Calculations on the band of the bend of OH bonded to Si (mixed with the Si-O stretch of OH bonded to Si; the 2nd highest in wavenumber of 3 such; 4 modes per cell) at the reacting site after the step Hf-O-H* + ZrCl4 → Hf-O-ZrCl3* + HCl (earlier: HfCl4 binds at O-H and loses Cl as HCl, then H2O replaces the grafted group's Cl with OH, releasing HCl (three times)) on OH-terminated α-cristobalite SiO2(101) with 4.9 single Si-OH groups per nm² (1.6 nm² cell) with r²SCAN+rVV10 (remark: such values missed their lab check in r2SCAN+rVV10; the product may have lower forms) yield an intensity-weighted mean harmonic frequency of 932 cm^-1 and a harmonic wavenumber after deuteration (H → D) of 716 cm^-1. Calculations on the gas-phase reaction CoCp(CO)2 + SiCl(OSiH3)3 → CoCl(CO)2 + Si(OSiH3)3(cyclo[CHCHCHCHCH]) (second reactant: a molecular model of a chloride; surface modeled: silica) with transition-state theory with Eckart tunneling on r²SCAN-D4//ωB97X-D3(BJ) (remark: not checked against measurements; needs a change of spin, so may be far slower) yield a triplet-channel log₁₀[k_∞(100 °C)/(cm³ molecule⁻¹ s⁻¹)] of -42.5, a triplet-channel log₁₀[k_∞(200 °C)/(cm³ molecule⁻¹ s⁻¹)] of -37.0, a triplet-channel log₁₀[k_∞(300 °C)/(cm³ molecule⁻¹ s⁻¹)] of -33.4 and a triplet-channel log₁₀[k_∞(400 °C)/(cm³ molecule⁻¹ s⁻¹)] of -30.7. Calculations on MnP-type rhodium monogermanide (r2SCAN structure, axes b < a < c) with r²SCAN + spin-orbit coupling + Boltzmann transport with a constant relaxation time (remark: the same calculation in r2SCAN missed its lab check on Hall coefficients for a constant mean free path; a component's sign depends on the scattering that is assumed; so anisotropic that a polycrystal's value can lie far from the mean) yield an ordinary Hall coefficient for B ∥ a and ω_cτ ≪ 1 at 295 K (R_H < 0 for electrons) of 3.29 ×10⁻¹⁰ m³/C, a normal Hall coefficient at 295 K (low field along b, negative for n-type conduction) of -1.61 ×10⁻¹⁰ m³/C, a low-field ordinary R_H (295 K, H ∥ c) of 3.38 ×10⁻¹⁰ m³/C and an ordinary Hall effect (OHE) coefficient averaged over orientations at 295 K (weak field, negative for electrons) of 1.69 ×10⁻¹⁰ m³/C. Calculations on Pca2₁ ZrO2 with an uncompensated oxygen-vacancy concentration of 3.12% of the O sublattice ((111) film at -2% biaxial strain, Zr32O62 cell) with r²SCAN+rVV10 yield a density ρ of 6.163 g/cm3 and an effective polar-mode frequency of 326 cm^-1. With r²SCAN+rVV10, we obtain for a free-standing (10-10) film of 12 cation layers cut from α (corundum, R-3c) Al2O3 (indexed on a 4.8 × 4.8 × 13.0 Å cell, with 3 NH3 taken up on each face per 62 Å² cell) (remark: not checked against measurements) a ⟨M–NH2⟩ bond length for surface NH2 shared by 2 metal centers of 1.98 angstrom, a mean Bader charge of surface μ_2-NH2 of -0.80 e, an average bond length of surface NH3 bonded to 1 metal atom of 2.03 angstrom, an average net charge from Bader analysis of surface NH3 coordinated to 1 metal center of 0.00 e, a mean cation–O bond length for 2-coordinate O at the surface of 1.76 angstrom and an average Bader charge on surface O atoms bonded to 2 cations of -1.65 e. Calculations on one N atom replacing one O atom in amorphous In-Ga-Zn oxide (In:Ga:Zn atomic ratio 10:1:1) (charge +1, as N bonded to an O, with O bonded to Zn at 2.00 Å, In at 2.40 Å, and N bonded to In at 2.12 Å, Zn at 2.12 Å, In at 2.17 Å) with r²SCAN (remark: a learned potential made the glass) yield a length of the O–N bond of 1.515 angstrom, a highest harmonic vibrational frequency of the defect atoms (host fixed) of 741 cm^-1, a Bader effective charge of that O of -0.86 e and a Bader effective charge of that N of -0.84 e. Calculations on the decomposition step of surface-bound cyclic C(CH3)CH2CH2CH2CH2 to cyclic C(CH3)CH2CH2CH2CH plus adsorbed H on Ir(111) with rev-vdW-DF2 (remark: this method missed its lab check) yield a forward activation barrier from the adsorbed reactant of 0.36 eV. With PBEsol ΔSCF on r²SCAN+rVV10 geometries, we obtain for a C atom (in C6H6, which has no bond to the surface; bonded to H and 2 C; one of 6 alike) of reacted (benzene)(1,3-cyclohexadiene)ruthenium (split into C6H8Ru (on Mo and O) and C6H6 (with no bond to the surface)) on p(2×1)-O/Mo(110) (0.5 ML, threefold hollow) (coverage 0.89 per nm²) (remark: its lab check passed, but had no case like this; other products may be lower; a charge-transfer final state, so the main line may lie higher) a binding energy of the C 1s photoemission line (zero at the Fermi level, calibrated using one measured line) of 284.24 eV. Calculations on an In atom (bonded to 4 O and 1 H; to 4 O without the defect; 2.05 Å from the defect) at interstitial H (charge -1; as H on metal; nearest metals Zn at 1.6 Å, In at 2.0 Å, Zn at 2.8 Å, Zn at 3.5 Å and Zn at 3.6 Å) in a-InGaZnO (In:Ga:Zn = 2:1:2) with r²SCAN (remark: not checked against measurements; a learned potential made the glass; usually not the lowest form at this charge; without the cell's charged background, about 0.2 eV higher per unit of positive charge; with the core hole its sign may differ) yield an In 1s binding energy shift in the initial-state approximation, relative to the In mean in the pristine film of -0.33 eV and an initial-state In 1s core-level binding energy shift relative to the same atom in the defect-free structure of -0.27 eV. Calculations on bromine transfer from adsorbed SiBr3N(CH3)2 to the Si-terminated (10-11) surface of hexagonal MoSi2 to form adsorbed SiBr2N(CH3)2 with harmonic transition-state theory on RPBE//rev-vdW-DF2 (remark: the surface itself rearranges; the saddle is mainly another motion than the bond's breaking) yield a log10 of the reverse rate coefficient in s⁻¹ per surface site at 300 °C, for unit coverages of the reacting species of -0.7. With harmonic transition-state theory on r²SCAN+rVV10//rev-vdW-DF2, we obtain for the reaction SiClF* → SiCl* + F* on Si-terminated Mo5Si3(110) (remark: the same calculation in rev-vdW-DF2 missed its lab check on barriers) a lg(k_fwd/s⁻¹) at 200 °C of 2.4, a lg(k_fwd/s⁻¹) at 300 °C of 4.2, a lg(k_fwd/s⁻¹) at 400 °C of 5.4 and a log10 of the reverse rate coefficient in s⁻¹ per surface site at 300 °C, for unit coverages of the reacting species of 7.4. Calculations on the gas-phase dissociation RhCp(PMe3) → RhCp + PMe3 with B2GP-PLYP-D3(BJ)//ωB97X-D3(BJ) (remark: not checked against measurements; a ground state's spin is unsure) yield a bond dissociation energy D_0 of 2.14 eV.